Calculated properties

r²SCAN predicts that Pd₅La (P6/mmm, #191) has a formation energy of -0.59 eV per atom. r²SCAN predicts that InRb₂Ge₄As₇ (Cm, #8) has a formation energy of -0.31 eV per atom. r²SCAN+rVV10 gives NdCaTe₂ (P4/mmm, #123) a formation energy of -1.78 eV per atom. r²SCAN predicts that GaHgSbTe (R3m, #160) has a formation energy of -0.21 eV per atom. optB86b-vdW predicts that defect chalcopyrite mercury gallium selenide has a formation energy of -0.47 eV per atom. r²SCAN gives OsGaO₄ (I4₁md, #109) a formation energy of -1.50 eV per atom. HSE06+D3 gives Pb₃B₂O₆ (C2/m, #12) a formation energy of -1.76 eV per atom. r²SCAN predicts that HfTi3As2 (I4mm) has a formation energy of -0.95 eV per atom. HSE06 predicts that zinc orthostannate (Zn₂SnO₄) (P4₁22, #91) has a formation energy of -1.60 eV per atom. r²SCAN predicts that Ba₃SeO₆ (R-3, #148) has a formation energy of -2.23 eV per atom. r²SCAN0 gives Mg15CrSi8O32 (C2/m) a formation energy of -3.04 eV per atom. r²SCAN gives Y2GaP (Cmcm) a formation energy of -1.31 eV per atom. r²SCAN gives Na₂SiOS₂ (Cmc2₁, #36) a formation energy of -1.68 eV per atom. r²SCAN predicts that TaTi₂Si₂ (P4/mbm, #127) has a formation energy of -0.79 eV per atom. r²SCAN gives Al₃Ag₂La (P6/mmm, #191) a formation energy of -0.41 eV per atom. r²SCAN predicts that Fe₂MgO₆ (P-31m, #162) has a formation energy of -1.62 eV per atom.